At the HSE06 with spin–orbit coupling level, hole-type charge carriers in monoclinic BiAuOS in C2/m, no. 12 shows a S at carrier concentration 1e+18 cm⁻³ and T = 600 K of 66 μV/K, a S at carrier concentration 1e+19 cm⁻³ and T = 600 K of 132 μV/K, a S at carrier concentration 1e+20 cm⁻³ and T = 600 K of 148 μV/K and a S at carrier concentration 1e+21 cm⁻³ and T = 600 K of 49 μV/K.
At the r2SCAN+rVV10 and r2SCAN level, trigonal HgCdS₂ in P3m1, no. 156 shows a highest longitudinal piezoelectric constant e of 0.58 C/m2, a maximum longitudinal piezoelectric strain coefficient of 13.6 pC/N, a maximum shear piezoelectric charge constant of 26.1 pC/N, an unsigned hydrostatic piezo coefficient dh of 0.7 pC/N, a maximum longitudinal piezoelectric voltage coefficient of 108 mV m/N and a maximum thickness-mode electromechanical coupling coefficient k_t² of 3.1 %.
At the HSE06 with spin–orbit coupling level, n-type conduction in CuPt-ordered In₂AsP shows a S at carrier concentration 1e+18 cm⁻³ and T = 300 K of -144 μV/K and a S at carrier concentration 1e+19 cm⁻³ and T = 300 K of -44 μV/K.
At the HSE06 with spin–orbit coupling level, orthorhombic Ge₂S₃ in Pnma, no. 62 shows a thermopower S (undoped, a direction, 600 K) of 454 μV/K, a thermopower S (undoped, a direction, 900 K) of 302 μV/K, a Sb (undoped, 600 K) of -545 μV/K, a Sb (undoped, 900 K) of -371 μV/K, a Seebeck coefficient Sc of the undoped material at 600 K of -202 μV/K and a Seebeck coefficient Sc of the undoped material at 900 K of -206 μV/K.
At the HSE06 with spin–orbit coupling level, orthorhombic Ba₃AlSb₃ in Cmce, no. 64 shows a σa/τ (undoped, 600 K) of 0.0011 ×10¹⁸ per Ω m s, a σa/τ (undoped, 900 K) of 0.026 ×10¹⁸ per Ω m s, a conductivity-to-relaxation-time ratio (undoped, b direction, 600 K) of 0.0015 ×10¹⁸ per Ω m s, a conductivity-to-relaxation-time ratio (undoped, b direction, 900 K) of 0.041 ×10¹⁸ per Ω m s, a σcc/τ at zero doping and T = 600 K of 0.0021 ×10¹⁸ per Ω m s and a σcc/τ at zero doping and T = 900 K of 0.052 ×10¹⁸ per Ω m s.
According to HSE06 with spin–orbit coupling, electrons in Ba2ZrGeO6 in Fm-3m has a S at carrier concentration 1e+18 cm⁻³ and T = 900 K of -742 μV/K, a S at carrier concentration 1e+19 cm⁻³ and T = 900 K of -544 μV/K, a S at carrier concentration 1e+20 cm⁻³ and T = 900 K of -349 μV/K and a S at carrier concentration 1e+21 cm⁻³ and T = 900 K of -174 μV/K.
At the r2SCAN with spin–orbit coupling level, n-type conduction in triclinic CaB₄O₆F₂ in P-1, no. 2 shows a S at carrier concentration 1e+18 cm⁻³ and T = 900 K of -585 μV/K, a S at carrier concentration 1e+19 cm⁻³ and T = 900 K of -387 μV/K, a S at carrier concentration 1e+20 cm⁻³ and T = 900 K of -199 μV/K and a S at carrier concentration 1e+21 cm⁻³ and T = 900 K of -58 μV/K.
According to r2SCAN and r2SCAN+rVV10, rhombohedral Cd₅SeS₄ in R3m, no. 160 has a largest ωLO among the polar modes of 299 cm-1.
At the r2SCAN meta-GGA level, Zr2SbP in P63/mmc shows a pressure shift rate of the highest-frequency vibrational mode of 4.7 cm-1/GPa, a Grüneisen parameter of the highest-frequency mode of 1.52, a lowest mode Grüneisen constant from 50 cm-1 upwards of 1.2 and a modulus of volume elasticity of 120 GPa.
According to r2SCAN and r2SCAN+rVV10, monoclinic Ba₂SiTe₂Se₂ in P2₁/m, no. 11 has a largest ωLO among the polar modes of 421 cm-1.
At the r2SCAN+U+rVV10 level, MgNi3F8 in R-3m (at 300 K) shows a κ_lat (a axis) of 18 W m-1 K-1, a lattice thermal conductivity along the b axis of 18 W m-1 K-1 and a κ_lat (c axis) of 3.7 W m-1 K-1.
According to HSE06 with spin–orbit coupling, holes in CsSnSe3 in P-1 has a S at carrier concentration 1e+18 cm⁻³ and T = 300 K of 636 μV/K, a S at carrier concentration 1e+19 cm⁻³ and T = 300 K of 438 μV/K, a S at carrier concentration 1e+20 cm⁻³ and T = 300 K of 247 μV/K and a S at carrier concentration 1e+21 cm⁻³ and T = 300 K of 86 μV/K.
At the r2SCAN+rVV10 level, Hg2As3Br in C2/c (at 600 K) shows a median mean free path Λ of thermal energy carriers of 5.7 nm, a median phonon group velocity (heat-carrying modes) of 1.3 km/s and a median τ of heat-carrying phonons of 4.2 ps.
According to r2SCAN with spin–orbit coupling, hole-type charge carriers in kieserite (MgSO₄·H₂O) (remark: The holes are so heavy that they may hop rather than move in bands, which the calculation assumes) has a S at carrier concentration 1e+18 cm⁻³ and T = 600 K of 822 μV/K, a S at carrier concentration 1e+19 cm⁻³ and T = 600 K of 624 μV/K, a S at carrier concentration 1e+20 cm⁻³ and T = 600 K of 426 μV/K and a S at carrier concentration 1e+21 cm⁻³ and T = 600 K of 234 μV/K.
At the r2SCAN meta-GGA level, hexagonal Pm₂O₃ shows a shortest Pm–O bond length of 2.29 angstrom.
According to r2SCAN meta-GGA, ZnAsF5 in C2/c has an rms displacement u_rms of F along [100] at T = 298 K of 0.150 angstrom, a b-axis RMS displacement of F at 298 K of 0.149 angstrom and a √⟨u_c²⟩ of F at 298 K of 0.140 angstrom.